First-principles data

When the transition state of the gas-phase ligand exchange WCl6 + Al(N(CH3)2)3 → W(N(CH3)2)Cl5 + Al(N(CH3)2)2Cl (singlet path, step 2 of 2) is calculated with ωB97X-D3(BJ), the interatomic distance R(W-Cl) for the bond cleaved during the reaction is 2.59 angstrom, the bond order (Mayer) of the W–Cl bond broken on going from reactants to products is 0.60, the interatomic distance R(Al-N) for the bond cleaved during the reaction is 1.98 angstrom, the bond order (Mayer) of the Al–N bond broken on going from reactants to products is 0.57, the W–N distance (bond formed in the reaction) is 2.34 angstrom and the W-N MBO (bond formed on reaction) is 0.61. When the TS of the ligand exchange WO2(CH3)Cl(g) + Al(CH3)3(g) → WO2(CH3)2(g) + Al(CH3)2Cl(g) (singlet path) is calculated with ωB97X-D3(BJ), the breaking W–Cl bond length is 2.33 angstrom, the order of the breaking tungsten-chlorine bond from Mayer analysis is 1.02, the breaking Al–C bond length is 2.78 angstrom, the order of the breaking aluminum-carbon bond from Mayer analysis is 0.14, the W···C separation in the nascent bond is 2.22 angstrom and the MBO(W···C) for the bond being formed is 0.95. When the product complex of the gas-phase protolysis WCl6 + (CH3)3CNH2 → W((CH3)3CNH)Cl5 + HCl (singlet) is calculated with ωB97X-D3(BJ), the interatomic distance R(W-Cl) for the bond cleaved during the reaction is 3.98 angstrom, the bond order (Mayer) of the W–Cl bond broken on going from reactants to products is 0.15, the interatomic distance R(H-N) for the bond cleaved during the reaction is 1.13 angstrom, the bond order (Mayer) of the H–N bond broken on going from reactants to products is 0.65, the W–N distance (bond formed in the reaction) is 2.14 angstrom and the W-N MBO (bond formed on reaction) is 0.69.